Simulation summary

* ScNbPd14 in P4/mmm, Pt substituting for Pd (site 2 of 5), 1 in 28: DFT (r2SCAN) energy of substitution 0.03 eV
* Pd5Au(100) surface in C2/m, 9.0-Å-thick slab: DFT (PBEsol) electron work function 5.41 eV
* Ga6PSb2As3 in P1: DFT (r2SCAN) ΔHf -0.37 eV/atom
* In4Al2NP5 in Pm, germanium replacing aluminum (site 2 of 2), 1-in-4 replacement: DFT (PBEsol) energy of substitution 1.39 eV
* Ti3Pt2Si3 in Cmcm, niobium replacing titanium (15-fold site), 1-in-18 replacement: DFT (r2SCAN) DOS near EF (about ±0.4 eV) 0.536 states/eV per atom
* V2Ni3(001) surface in Cmcm, 8.2-Å-thick slab: DFT (r2SCAN) mean nearest-neighbor separation 2.419 angstrom, slab thickness between the outermost nuclei 6.150 angstrom, shortest nearest-neighbor distance 2.372 angstrom
* Ag2MnSbSe4 in Pmn21, neutral selenium vacancy (site 1 of 3), vs. pure elements, 32 atoms/cell: PET-OMat-S (machine-learned potential) E_form 0.65 eV
* Ti8C2N3 in C2/m: DFT (r2SCAN) shortest nearest-neighbor distance 2.072 angstrom
* SnSi3C2Ge2 in Fmm2, neutral lithium interstitial defect, supercell of 32 atoms: hybrid DFT (HSE06) (remark: doubtful: the cells may differ in a second way, such as a distortion that only some of them made, so their differences needn't come from the stated change) DOS near EF (about ±0.4 eV) 0.194 states/eV per atom
* NbGe2 in P6422, (0001) surface, 6.8 Å film: PET-MAD-S 1.6 (machine-learned potential) surface energy σ 1.79 J m⁻²
* ScPd2In7 in I4/mmm: SevenNet-0 (machine-learned potential) isotropic shear modulus μ (Hill approximation) 8.42 GPa, VRH Young's modulus 24.17 GPa, single-crystal elastic constant C11 77.70 GPa, single-crystal elastic constant C12 50.14 GPa, single-crystal elastic constant C13 58.17 GPa, single-crystal elastic constant C33 76.91 GPa
* Zr4ZnGa in I422, tin replacing gallium, 1-in-4 replacement: DFT (r2SCAN) DOS near EF (about ±0.4 eV) 1.123 states/eV per atom
* LaGa3Al(100) surface in I4mm, 6.7-Å-thick slab: DFT (PBEsol) (remark: doubtful) DOS near EF (about ±0.2 eV) 0.461 states/eV per atom
* ScCoCuIn(110) surface in F-43m, 8.8-Å-thick slab: DFT (PBEsol) magnetic moment 0.00 Bohr magnetons per atom
* Rb2CdPb in Cmcm: hybrid DFT (HSE06) volume per atom 44.1 Å^3/atom
* Ta3PdPt2 in P4/mmm: LDA (VWN) DOS near EF (about ±0.4 eV) 0.635 states/eV per atom
* Cs2OsO2Cl4 in I4/mmm: MACE-MPA-0 (machine-learned potential) volume per atom 32.1 Å^3/atom
* wurtzite-stannite Ag2HgSnSe4, gold replacing mercury, 1-in-4 replacement: DFT (r2SCAN) length of lattice vector a 8.354 angstrom, b-axis length 7.505 angstrom, c-axis length 7.095 angstrom, mean dopant-site bond length (CN = 4) 2.644 angstrom, ΔV/V (per-atom volumes) -1.357 %
* BaAgSbSe3 in P21/m: hybrid DFT (HSE06) computed minimum direct band gap 1.504 eV
* In4NPAs2 in Pmm2: DFT (r2SCAN) length of lattice vector a 4.083 angstrom, b-axis length 8.232 angstrom, c-axis length 5.725 angstrom, mass density 5.645 g/cm3, mean nearest-neighbor separation 2.397 angstrom, average distance between each In atom and its closest neighbour 2.316 angstrom
* LaCuO3 in R-3c, As substituting for Cu, 25% As: hybrid DFT (HSE06) DOS near EF (about ±0.4 eV) 0.182 states/eV per atom
* Ti2Ru4PtAl3 in R3m, neutral platinum-on-ruthenium antisite defect (site 2 of 4), vs. pure elements, 30 atoms/cell: hybrid DFT (HSE06) (remark: doubtful: it includes the strain energy of another functional's geometry) E_form -1.22 eV
* LaZrGe in I4/mmm, neutral Ge vacancy, 30-atom cell: DFT (r2SCAN) DOS near EF (about ±0.4 eV) 1.229 states/eV per atom
* CaRh3GaGe in P-6m2, lithium replacing gallium, 1-in-6 replacement: PET-OMat-S (machine-learned potential) energy of substitution 1.41 eV